DFT results

B3LYP-D4/C-PCM predicts that the intermediate in the aqueous cleavage of the Ge-O bond of Ge(OH)3-OGe(OH)3 (a cluster model of GeO2) by OH⁻ (6 further explicit waters, etchant at 1 mol/L, associative path; at this point: adduct) has a Ge–O(leaving group) distance of 1.835 Å. B3LYP-D4/C-PCM gives the intermediate in the aqueous cleavage of the Ge-O bond of Ge(OH)3-OSiH3 (a cluster model of SiGe's oxide) by F⁻ (6 further explicit waters, etchant at 1 mol/L, associative path; at this point: adduct) a Ge–O(leaving group) distance of 1.888 Å, a Ge–F distance to the incoming group of 1.867 Å and an angle of the new bond relative to the bond to the leaving group of 177 °. B3LYP-D4/C-PCM gives the second transition state in the aqueous cleavage of the Ge-O bond of Ge(OH)3-OSiH3 (a cluster model of SiGe's oxide) by HF (1 further explicit water, etchant at 1 mol/L, associative path; at this point: 2 H transfers) a Ge–O(leaving group) distance of 1.874 Å and an imaginary-mode frequency νi (magnitude) of 416 cm-1. B3LYP-D4/C-PCM predicts that the fifth transition state in the aqueous cleavage of the Ge-O bond of GeF3-OSi(OH)3 (a cluster model of a silicate of Ge) by H3PO4 (3 further explicit waters, etchant at 1 mol/L, associative path; at this point: H transfer) has a Ge–O(leaving group) distance of 1.976 Å and an imaginary-mode frequency νi (magnitude) of 616 cm-1. B3LYP-D4/C-PCM gives the second transition state in the aqueous cleavage of the Ge-O bond of Ge(GeH3)3-OH (a cluster model of germanium) by acid hydrolysis with H3O⁺ (3 further explicit waters, etchant at 1 mol/L, associative path; at this point: Ge-O breaks and H transfer) (remark: the vibrations don't confirm a saddle) a Ge–O(leaving group) distance of 2.809 Å and an imaginary-mode frequency νi (magnitude) of 30 cm-1. B3LYP-D4/C-PCM predicts that the earliest intermediate in the hydrolysis under H3O⁺ acid of the Ge-O bond joining Ge(OGeH3)(OH)2 to OGeH3 (a GeO2 cluster model) in water (3 further explicit waters, etchant at 1 mol/L, associative path; at this point: adduct) has a Ge–O(leaving group) distance of 1.948 Å. B3LYP-D4/C-PCM gives the second transition state in the aqueous cleavage of the Ge-O bond of GeH3-OH by acid hydrolysis with H3O⁺ (3 further explicit waters, etchant at 1 mol/L, associative path; at this point: Ge-O breaks and H transfer) a Ge–O(leaving group) distance of 2.535 Å and an imaginary-mode frequency νi (magnitude) of 279 cm-1. B3LYP-D4/C-PCM predicts that the first TS in the Ge-O bond-breaking reaction of HF2⁻(aq) with the GeO2 model cluster Ge(OGeH3)(OH)2-OGeH3 (3 further explicit waters, etchant at 1 mol/L, associative path; at this point: Ge-F forms) has a Ge–O(leaving group) distance of 1.789 Å, an imaginary-mode frequency νi (magnitude) of 97 cm-1, a forming Ge–F bond distance of 2.391 Å and a bond angle between the attacking and departing groups of 174 °.